Simulation summary

An In atom (neighbours O at 2.09, 2.10, 2.15, 2.18 and 2.22 Å; nearest metal Zn at 3.21 Å; 3.49 Å from the defect) at an O vacancy holding one H (charge 0; as H on metal; the missing O was bonded to 2 In and 1 Zn; nearest metals In at 1.8 Å, In at 1.9 Å, Zn at 2.2 Å, Zn at 2.5 Å and In at 3.5 Å) in amorphous InGaZnO4 of low density (5.24 g/cm³) was studied in HSE06 on r²SCAN geometries (remark: not checked against measurements; a learned potential made the glass; this method's Ga and In couplings were 30 to 70% too small in two measured radicals; the isotropic part lacks core polarization; this form is never the stable one in HSE06), where its ¹¹⁵In hyperfine tensor average (Axx + Ayy + Azz)/3 equals 53.3 MHz, its principal value of A(¹¹⁵In) with the smallest magnitude equals 52.4 MHz, its ¹¹⁵In hyperfine interaction along the principal axis of second-strongest coupling equals 53.0 MHz and its ¹¹⁵In hyperfine coupling tensor principal component (largest in magnitude) equals 54.6 MHz.

An In atom (neighbours O at 2.05, 2.11, 2.14, 2.15 and 2.38 Å; nearest metal In at 3.25 Å; 5.52 Å from the defect) at an O vacancy (charge +1; the missing O was bonded to 4 In; nearest metals In at 2.2 Å, In at 2.2 Å, In at 2.3 Å, In at 2.3 Å and Ga at 3.8 Å) in In-Ga-Zn oxide (amorphous, 3:1:1 metal atomic ratio) was studied in LAK on r²SCAN geometries (remark: not checked against measurements; a learned potential made the glass; it may ionize in a larger cell; the isotropic part lacks core polarization; this form is never the stable one in HSE06), where its ¹¹⁵In hyperfine tensor average (Axx + Ayy + Azz)/3 equals 66.4 MHz, its principal value of A(¹¹⁵In) with the smallest magnitude equals 64.2 MHz, its ¹¹⁵In hyperfine interaction along the principal axis of second-strongest coupling equals 64.4 MHz and its ¹¹⁵In hyperfine coupling tensor principal component (largest in magnitude) equals 70.5 MHz.

An In atom (neighbours O at 2.07, 2.11, 2.12, 2.20 and 2.37 Å; nearest metal Zn at 3.02 Å; 2.43 Å from the defect) at an O vacancy (charge +1; the missing O was bonded to 4 In; nearest metals In at 1.9 Å, In at 2.2 Å, In at 2.3 Å, In at 2.4 Å and Ga at 3.4 Å) in In-Ga-Zn oxide (amorphous, 3:1:2 metal atomic ratio) was studied in HSE06 on r²SCAN geometries (remark: not checked against measurements; a learned potential made the glass; it may ionize in a larger cell; this method's Ga and In couplings were 30 to 70% too small in two measured radicals; the isotropic part lacks core polarization), where its ¹¹⁵In hyperfine tensor average (Axx + Ayy + Azz)/3 equals 342 MHz, its principal value of A(¹¹⁵In) with the smallest magnitude equals 329 MHz, its ¹¹⁵In hyperfine interaction along the principal axis of second-strongest coupling equals 331 MHz and its ¹¹⁵In hyperfine coupling tensor principal component (largest in magnitude) equals 366 MHz.